Simulation summary

According to r2SCAN+rVV10, ClCsK2Te (Cmcm) has a b-axis electron effective mass of 0.36 mₑ, an electron effective mass along c of 0.37 mₑ and an effective mass of electrons along the crystallographic a axis of 0.39 mₑ.
At the r2SCAN level, Mg2GeO4 (magnesium orthogermanate) (Fddd) shows a b-axis electron effective mass of 0.34 mₑ, an effective mass of electrons along the crystallographic a axis of 0.36 mₑ and an electron effective mass along c of 0.38 mₑ.
According to r2SCAN+rVV10, Ba5In4Te4Se7 (Imm2) has an effective mass of electrons along the crystallographic a axis of 0.14 mₑ, a b-axis electron effective mass of 0.35 mₑ and an electron effective mass along c of 0.38 mₑ.
At the r2SCAN level, C4CsKN4Ni (C2/c) shows an electron m* at 8° relative to the a axis of 4.7 mₑ, a me* (8° from c*) of 8.1 mₑ and a b-axis electron effective mass of 15 mₑ.
According to r2SCAN+rVV10, OsO4 (osmium tetroxide) (I-42m) has a conduction-band effective mass parallel to the ab plane of 2.4 mₑ and an electron effective mass along c of 1.6 mₑ.
According to r2SCAN, F5YZn (C2/c) has an effective electron mass along a* of 0.57 mₑ, an electron effective mass along c of 0.60 mₑ and a b-axis electron effective mass of 0.60 mₑ.
According to r2SCAN, Bi14Mo5O36 (C2) has a b-axis electron effective mass of 6.2 mₑ, a me* (9° from c*) of 7.1 mₑ and an electron m* at 9° relative to the a axis of 12 mₑ.
At the r2SCAN+rVV10 level, C13H9NO3 (P-1) shows an effective electron mass at 9° to the [110] direction of 15 mₑ and an effective electron mass at 6° to the [1−10] direction of 24 mₑ.
At the r2SCAN level, AgCu3S2 (Ibam) shows an electron effective mass along c of 0.17 mₑ, an effective mass of electrons along the crystallographic a axis of 0.21 mₑ and a b-axis electron effective mass of 0.73 mₑ.
According to r2SCAN+rVV10, CaCdISb (R-3m) has a conduction-band effective mass parallel to the ab plane of 0.12 mₑ and an electron effective mass along c of 31 mₑ.
At the r2SCAN level, DyCuOSe (P4/nmm) shows a conduction-band effective mass parallel to the ab plane of 0.24 mₑ and an electron effective mass along c of 0.39 mₑ.
According to r2SCAN+U+rVV10, NiPd(NH3)4(C2O4)2·4H2O (I222) has an effective mass of electrons along the crystallographic a axis of 10 mₑ, an electron effective mass along c of 15 mₑ and a b-axis electron effective mass of 20 mₑ.